DFT results

- Sr3Cu2Zn2As4 (P-3m1): r²SCAN volume 22.3 Å³ per atom
- ferroelectric orthorhombic hafnium oxide: r²SCAN (remark: signs depend on the cell's orientation) piezoelectric strain tensor component d15 3.1 pC/N, piezoelectric strain tensor component d24 -6.5 pC/N, piezoelectric strain tensor component d31 3.6 pC/N, piezoelectric strain tensor component d32 1.7 pC/N, piezoelectric strain tensor component d33 1.6 pC/N
- Sr2SnSbP (P21/m, #11), mobile electrons: r²SCAN+SOC (remark: The undoped crystal's own electrons and holes change the coefficient by 10 μV/K or more up to 10¹⁸ per cm³ at 900 K, and the second set's often at heavier doping and lower temperature too. Those values hang on the gap, and on giving electrons and holes the same relaxation time. r2SCAN usually makes a gap too narrow. HSE06 gives these bands a gap of 0.83 eV) max. power factor/τ (Seebeck magnitude ≥ 100 μV/K, T = 300 K) 3.1 ×10¹⁰ W/(m K² s), max. power factor/τ (Seebeck magnitude ≥ 100 μV/K, T = 600 K) 11 ×10¹⁰ W/(m K² s)
- Cd4Te3S (Pmm2), holes: r²SCAN+SOC (remark: The undoped crystal's own electrons and holes change the coefficient by 10 μV/K or more up to 10¹⁸ per cm³ at 900 K, and the second set's often at heavier doping and lower temperature too. Those values hang on the gap, and on giving electrons and holes the same relaxation time. r2SCAN usually makes a gap too narrow. HSE06 gives these bands a gap of 1.15 eV) maximum power factor per unit relaxation time (PF/τ) at 300 K 5.7 ×10¹⁰ W/(m K² s), maximum power factor per unit relaxation time (PF/τ) at 600 K 15 ×10¹⁰ W/(m K² s), maximum power factor per unit relaxation time (PF/τ) at 900 K 24 ×10¹⁰ W/(m K² s)
- GaPSe3S (P1, #1), at a temperature of 300 K: r²SCAN+rVV10 frequency below which phonons contribute 50% of κL in 100 nm grains 47 cm^-1, frequency below which phonons contribute 90% of κL in 100 nm grains 104 cm^-1
- sulvanite copper niobium sulfide (P-43m, #215): r²SCAN (remark: signs depend on the cell's orientation) electronic contribution to the Pockels coefficient r41 0.82 pm/V
- SbSe2 (C2/m, #12), at a temperature of 300 K: r²SCAN+rVV10 median speed of heat-carrying phonons along the highest-κ direction 1.5 km/s, median τph (heat carriers, highest-κ direction) 6.8 ps
- Ag2HgGeTe2S2 (C2): r²SCAN+rVV10 calculated electronic band gap 0.41 eV
- ZnTe (zinc telluride) (P6422, #181): r²SCAN+rVV10 and r²SCAN maximum longitudinal piezoelectric stress coefficient 0.00 C m⁻², longitudinal d_max 0.0 pC/N, highest piezoelectric d constant for shear deformation 15.1 pC/N, hydrostatic piezoelectric strain coefficient (magnitude) 0.0 pC/N, largest longitudinal piezoelectric voltage constant 0.0 mV m/N, largest squared thickness coupling factor 0.0 %
- cubic aluminum fluoride: r²SCAN highest infrared-active longitudinal optical mode frequency 814 cm^-1
- Tc5Si3 (I4/mcm, #140): r²SCAN per cent change in a-axis length for a unit-cell volume change of 1 per cent 0.29, linear strain along c (%) per 1% increase in volume 0.41
- KScH2As2O8 (C2/c, #15), mobile electrons: r²SCAN+SOC Seebeck coefficient S at T = 900 K and doping concentration 1e+18 cm⁻³ -571 μV K⁻¹, Seebeck coefficient S at T = 900 K and doping concentration 1e+19 cm⁻³ -374 μV K⁻¹, Seebeck coefficient S at T = 900 K and doping concentration 1e+20 cm⁻³ -187 μV K⁻¹, Seebeck coefficient S at T = 900 K and doping concentration 1e+21 cm⁻³ -56 μV K⁻¹
- CuScOS (R-3m): r²SCAN average phonon frequency of the Cu atoms 122 cm^-1, average phonon frequency of the Sc atoms 241 cm^-1, average phonon frequency of the O atoms 411 cm^-1, average phonon frequency of the S atoms 260 cm^-1
- BaSb2Xe5F22 (Fmmm, #69), mobile electrons: r²SCAN+SOC Seebeck coefficient S at T = 600 K and doping concentration 1e+18 cm⁻³ -624 μV K⁻¹, Seebeck coefficient S at T = 600 K and doping concentration 1e+19 cm⁻³ -427 μV K⁻¹, Seebeck coefficient S at T = 600 K and doping concentration 1e+20 cm⁻³ -233 μV K⁻¹, Seebeck coefficient S at T = 600 K and doping concentration 1e+21 cm⁻³ -54 μV K⁻¹
- Mg6ZnCoO8 (P4/mmm, #123), at a temperature of 300 K: r²SCAN+U median mean free path of heat-carrying phonons 170 nm, median speed of heat-carrying phonons 5.2 km/s, median τ of heat-carrying phonons 35 ps
- K2Pb(SO4)2 (R-3m), holes: HSE06+SOC Seebeck coefficient S at T = 900 K and doping concentration 1e+18 cm⁻³ 790 μV K⁻¹, Seebeck coefficient S at T = 900 K and doping concentration 1e+19 cm⁻³ 592 μV K⁻¹, Seebeck coefficient S at T = 900 K and doping concentration 1e+20 cm⁻³ 393 μV K⁻¹, Seebeck coefficient S at T = 900 K and doping concentration 1e+21 cm⁻³ 191 μV K⁻¹
- β1-NiZn (P4/mmm, #123): r²SCAN ρ(300 K) 3.8 μΩ·cm
- Ruddlesden-Popper K3Zn2F7: r²SCAN phonon contribution to the Helmholtz free energy (T = 50 K) 38 meV/atom, phonon contribution to the Helmholtz free energy (T = 100 K) 35 meV/atom, phonon contribution to the Helmholtz free energy (T = 200 K) 20 meV/atom, phonon contribution to the Helmholtz free energy (T = 298 K) -6 meV/atom, phonon contribution to the Helmholtz free energy (T = 600 K) -127 meV/atom, phonon contribution to the Helmholtz free energy (T = 1000 K) -346 meV/atom
- NaCl·2H2O (P21/c, #14): r²SCAN and r²SCAN+rVV10 high-frequency dielectric constant 2.21, phonon contribution to the static permittivity 2.38, n 1.49, linear birefringence 0.013, reflectance in the transparent region below the gap 0.038, electronic polarizability 6.29 Å³ per formula unit
- K3BiS3 (P213): r²SCAN+rVV10 and r²SCAN position of the strongest infrared absorption band 271 cm^-1, maximum IR mode intensity 623 km/mol, total IR intensity 1532 km/mol, highest infrared-active longitudinal optical mode frequency 320 cm^-1
- BaLa2O4 (Fd-3m, #227), hole carriers: HSE06+SOC maximum power factor per unit relaxation time (PF/τ) at 300 K 25 ×10¹⁰ W/(m K² s), maximum power factor per unit relaxation time (PF/τ) at 600 K 29 ×10¹⁰ W/(m K² s), maximum power factor per unit relaxation time (PF/τ) at 900 K 27 ×10¹⁰ W/(m K² s)
- BaCuO2 (Cmcm): r²SCAN Ba RMS displacement per axis at 298 K 0.102 angstrom, Cu RMS displacement per axis at 298 K 0.085 angstrom, O RMS displacement per axis at 298 K 0.099 angstrom
- ordered Ba0.5Sr1.5Sn (Pmc21, #26), at a temperature of 600 K: r²SCAN median mean free path of heat-carrying phonons 6.9 nm, median speed of heat-carrying phonons 1.6 km/s, median τ of heat-carrying phonons 3.7 ps
- TiAsTe (Immm, #71): r²SCAN minimum As–As interatomic distance 2.60 angstrom, shortest Ti–As bond length 2.70 angstrom, shortest Ti–Te bond length 2.85 angstrom
- KNaGeO3 (Pna21, #33): r²SCAN (remark: signs depend on the cell's orientation) piezoelectric strain tensor component d15 -6.9 pC/N, piezoelectric strain tensor component d24 2.8 pC/N, piezoelectric strain tensor component d31 1.4 pC/N, piezoelectric strain tensor component d32 7.0 pC/N, piezoelectric strain tensor component d33 -17.3 pC/N
- CaAg8Zn4 (I4/mmm, #139): r²SCAN phonon cutoff energy 29 meV
- CaNiPt3O8 (R-3m, #166), at a temperature of 600 K: r²SCAN+U lattice thermal conductivity along the a axis 14 W/(m K), κL,b 14 W/(m K), LTC along the c-axis 2.1 W/(m K)
- ordered Mg0.25Zn0.75Se (I-42m, #121): r²SCAN average phonon frequency of the Mg atoms 256 cm^-1, average phonon frequency of the Zn atoms 144 cm^-1, average phonon frequency of the Se atoms 154 cm^-1
- GeNb2O6 (R3m, #160), at a temperature of 300 K: r²SCAN cubic force at classical thermal amplitudes (% of harmonic) 15, Γ_4ph as a percentage of Γ_total for heat-carrying phonons 11, percent of lattice heat conduction due to interband phonon tunneling 32
- BiScSe3 (R3m, #160): r²SCAN+SOC (remark: The undoped crystal's own electrons and holes change the coefficient by 10 μV/K or more up to 10¹⁸ per cm³ at 600 K and up to 10¹⁹ at 900 K, and the second set's often at heavier doping and lower temperature too. Those values hang on the gap, and on giving electrons and holes the same relaxation time. r2SCAN usually makes a gap too narrow. HSE06 gives these bands a gap of 0.65 eV) intrinsic carrier concentration at 300 K 3.7e+14 per cm³, intrinsic carrier concentration at 600 K 1.8e+17 per cm³, intrinsic carrier concentration at 900 K 2.1e+18 per cm³
- La2AgP2O (C2/m, #12): r²SCAN calculated electronic band gap 0.35 eV
- BaGe2O5 (barium digermanate) (Cmce, #64): r²SCAN highest infrared-active longitudinal optical mode frequency 890 cm^-1